DFT results

Crystal	Symmetry	Case	experiment	Functional	Remark	Result
Li6ZnCl8	Fm-3m	neutral Cl vacancy (6-fold site), 30-atom cell	-	GGA-PBEsol	-	net spin moment of the cell 1 μB; largest spin moment on one atom 0.015 μB
ordered Mg0.5Zn0.5SnO3	R3	neutral Mg-on-Zn antisite, simulation box of 40 atoms	-	DFT-LDA	-	calculated widest gap near the Fermi level 1.755 eV; calculated gap between filled and empty levels 1.755 eV
NbWS2Se2	-	As substituting for Se (next to 2 Nb and 1 W) in a sheet, under +1.6% of biaxial strain in its plane, 25% As	-	SCAN	-	density of states within about 0.4 eV of the Fermi level 0.430 states/eV per atom
CuBe3(001) surface	C2/m	thickness t = 19.3 Å	-	GGA-PBEsol	doubtful: it includes the strain energy of another functional's geometry	surface energy 2.3 J/m²
ST12 germanium(001) surface	-	H-capped slab of thickness 8.8 Å	-	r²SCAN	-	ionization potential 5.3 eV
Ge2SbBiS5	P3m1	-	-	PW91	-	calculated smallest direct gap 0.519 eV
monoclinic hafnium dioxide(010) surface	P21/c	thickness t = 5.2 Å	-	RPBE	-	ionization potential 3.5 eV
ordered Ge1.5Si1.5N4	P-6	neutral Ge-on-Si antisite, 28-atom supercell, elemental reference states	-	PW91	doubtful: it includes the strain energy of another functional's geometry	formation energy 2.6 eV
TiReGe	P31m	-	-	GGA-PBEsol	-	density of states within about 0.4 eV of the Fermi level 0.306 states/eV per atom
BiMnSbTe4	R3m	nanosheet, layer count 1	-	GGA-PBE	-	net magnetic moment 0.7 μB per atom
Zr2CSi(010) surface	Pmc21	thickness t = 10.1 Å	-	r²SCAN	-	surface energy 2.1 J/m²
AlCuPt	Ima2	-	-	GGA-PBE	-	formation energy -0.5 eV per atom
Hg2CdS3	P3m1	-	-	GGA-PBEsol	-	lattice constant a 4.152 Å; lattice constant c 10.15 Å; density 6.684 g/cm³; mean distance to the nearest neighbour 2.538 Å; shortest distance between two atoms 2.531 Å
SnPtCdLi	F-43m	neutral Pt vacancy, simulation box of 32 atoms	-	GGA-PBEsol	-	density of states within about 0.4 eV of the Fermi level 0.258 states/eV per atom
half-Heusler CuMgSb	-	Zn incorporated on the Cu sublattice, 1/8 substitution	-	revPBE	-	density of states within about 0.4 eV of the Fermi level 0.160 states/eV per atom
Mn2FeCo2Ni7	Pm	-	-	GGA-PBEsol	-	density of states within about 0.4 eV of the Fermi level 1.125 states/eV per atom; spin polarisation near the Fermi level 3.63 %; largest spin moment on one atom 2.818 μB; energy of mixing from Mn3Co2Ni7 and Fe3Co2Ni7 in the P2/m structure 1.353 meV/atom
orthorhombic platinum monosilicide(010) surface	-	thickness t = 5.4 Å	-	GGA-PBEsol	-	mean distance to the nearest neighbour 2.374 Å; distance between the film's outermost nuclei 3.493 Å; shortest distance between two atoms 2.358 Å
HfTi3N2	Amm2	(010) surface, 6.9 Å film	-	PET-OMAD-S (machine-learned potential)	-	surface energy 2.1 J/m²
ordered AlP0.4As0.4Sb0.2(010) surface	Imm2	thickness t = 4.0 Å	-	LAK	-	electron affinity 3.4 eV
AlIr	R-3m	(11-20) surface, 8.4 Å film	-	PET-MAD-S 1.6 (machine-learned potential)	-	surface energy 2.3 J/m²
ordered Hf0.25Zr0.5Ti0.25N	R3m	-	-	revPBE	-	density of states within about 0.4 eV of the Fermi level 0.352 states/eV per atom
Au4Al5Ga3	P-43m	-	-	GGA-PBEsol	-	density of states within about 0.4 eV of the Fermi level 0.295 states/eV per atom; energy of mixing from AuAl2 and AuGa2 in the Fm-3m structure 2.068 meV/atom
NiPtGe2(010) surface	Pmc21	thickness t = 11.9 Å	-	GGA-PBE	-	work function 4.7 eV
corundum-type gallia	-	-	Ga2O3 (C2/m): formation enthalpy -1080 kJ/mol (298 K)	r²SCAN	-	formation energy -2.1 eV per atom